DFT results

a Ge dangling bond (backed by three Ge) near the interface of GeO2 on Ge(001) (1.5 Å into the Ge from interface 2, total charge 0, reaction: Ge• + NH3 → Ge-NH2 + H) was studied in r²SCAN+rVV10 + transition-state theory with a kT/h prefactor (remark: one path at one site in one model; the bonds that change differ from those named; the released atom ends up bonded, not free; not checked against measurements), where its log10 kf (kf in s⁻¹, ZPE-corrected) at 125 °C equals -2.2 and its log10 kf (kf in s⁻¹, ZPE-corrected) at 400 °C equals 4.2.